Calculated properties

Formula; Symmetry; Case; Functional; Remark; Result
rutile-type ruthenium dioxide; -; fixed RhO2 cell; PBEsol; -; ρλ product along [001] 10.75 10⁻¹⁶ Ω m²
HfZrC2 (hafnium zirconium carbide); P4/mmm, no. 123; -; PBEsol; -; ρλ product along [001] 29.29 10⁻¹⁶ Ω m²
MoTaCN; P3m1, no. 156; -; PBEsol; -; ρλ product along [001] 22.93 10⁻¹⁶ Ω m²
hcp magnesium; -; -; PBEsol; -; ρλ product along [001] 9.030 10⁻¹⁶ Ω m²
L11 CuPt; -; [0001] axis strained uniaxially by +4.5%; PBEsol; -; "ρλ product along [001] 11.35 10⁻¹⁶ Ω m²; strain energy 21.74 meV/atom; stress along the uniaxial loading direction (positive for tension) 11.09 GPa"
intermetallic CaCu5; P6/mmm, no. 191; -; PBEsol; -; ρλ product along [001] 6.728 10⁻¹⁶ Ω m²
α-titanium; P6_3/mmc, no. 194; (0001) biaxial strain, ε = -3.6%; PBEsol; -; "ρλ product along [001] 9.502 10⁻¹⁶ Ω m²; strain energy 28.70 meV/atom; average in-plane normal stress (+ tensile, − compressive) -7.803 GPa"
LaRhSi3 (lanthanum rhodium silicide); I4mm, no. 107; -; r2SCAN; -; ρλ product along [001] 18.28 10⁻¹⁶ Ω m²
TaMo2C2N; P-3m1, no. 164; fixed Hf2TaC2N cell; PBEsol; -; ρλ product along [001] 14.20 10⁻¹⁶ Ω m²
nickeline (NiAs); P63/mmc; +2% biaxial strain in the (0001) plane, other dimensions held; PBEsol; -; "ρλ product along [001] 8.013 10⁻¹⁶ Ω m²; strain energy 11.36 meV/atom; average in-plane normal stress (+ tensile, − compressive) 6.125 GPa"
tantalum carbide (TaC); P-62m, no. 189; fixed TaN cell; PBEsol; -; ρλ product along [001] 9.145 10⁻¹⁶ Ω m²
intermetallic Ni2Ga3; P-3m1, no. 164; +2% biaxial strain in (0001), no Poisson relaxation; PBEsol; -; "ρλ product along [001] 18.27 10⁻¹⁶ Ω m²; average in-plane normal stress (+ tensile, − compressive) 5.853 GPa"
tantalum nitride (TaN); P-62m, no. 189; pressure: 9 GPa; r2SCAN; -; ρλ product along [001] 38.79 10⁻¹⁶ Ω m²
AgSn; P-3m1; -; PBEsol; -; ρλ product along [001] 8.228 10⁻¹⁶ Ω m²
HfNbC2; P-6m2; -; PBEsol; -; ρλ product along [001] 12.39 10⁻¹⁶ Ω m²
W2Si3; I4/mmm; on the lattice of W2Al3; r2SCAN; -; ρλ product along [001] 9.512 10⁻¹⁶ Ω m²
TaAs; P-62m; -; PBEsol; -; ρλ product along [001] 28.07 10⁻¹⁶ Ω m²
silver (Ag); -; (001) biaxial strain, ε = +0.75%; revPBE; -; ρλ product along [001] 8.792 10⁻¹⁶ Ω m²
intermetallic TiMo2; I4/mmm, no. 139; -; PBEsol; doubtful; ρλ product along [001] 13.77 10⁻¹⁶ Ω m²
Zr2HfN3 (zirconium hafnium nitride); P-3m1, no. 164; fixed Zr2TiN3 cell; PBEsol; -; ρλ product along [001] 7.433 10⁻¹⁶ Ω m²
rock salt hafnium carbide; -; [001] axis strained uniaxially by +1.5%; PBEsol; -; "ρλ product along [001] 25.96 10⁻¹⁶ Ω m²; strain energy 4.060 meV/atom; stress along the uniaxial loading direction (positive for tension) 6.949 GPa"
ZrTi2N3 (zirconium titanium nitride); P-3m1, no. 164; -; PBEsol; -; ρλ product along [001] 6.996 10⁻¹⁶ Ω m²
Al3N2Sb; P3m1, no. 156; -; r2SCAN+D3(BJ); -; ρλ product along [001] 171.4 10⁻¹⁶ Ω m²
Ti2Cd; I4/mmm; +1.6% biaxial strain in the (001) plane, other dimensions held; r2SCAN; -; "ρλ product along [001] 34.66 10⁻¹⁶ Ω m²; strain energy 6.503 meV/atom; average in-plane normal stress (+ tensile, − compressive) 3.519 GPa"
breithauptite (nickel antimonide); P6_3/mmc, no. 194; -; r2SCAN; -; ρλ product along [001] 10.58 10⁻¹⁶ Ω m²
LaPt5; P6/mmm; on the lattice of LaZn5; PBEsol; -; ρλ product along [001] 6.274 10⁻¹⁶ Ω m²
MoSiAs; P4/nmm, no. 129; -; r2SCAN; -; ρλ product along [001] 15.02 10⁻¹⁶ Ω m²
hafnium nitride (HfN); P6_3/mmc, no. 194; -; PBEsol; -; ρλ product along [001] 5.947 10⁻¹⁶ Ω m²
TiMoGe (titanium molybdenum germanide); P3m1, no. 156; -; r2SCAN; -; ρλ product along [001] 21.11 10⁻¹⁶ Ω m²
HfWCN; P3m1; on the lattice of NbWCN; r2SCAN; -; ρλ product along [001] 130.6 10⁻¹⁶ Ω m²
HfTiN2; P-6m2; on the lattice of HfZrN2; PBEsol; -; ρλ product along [001] 8.979 10⁻¹⁶ Ω m²
TaGeSi; P4/nmm; on the lattice of WGeSi; r2SCAN; -; ρλ product along [001] 15.99 10⁻¹⁶ Ω m²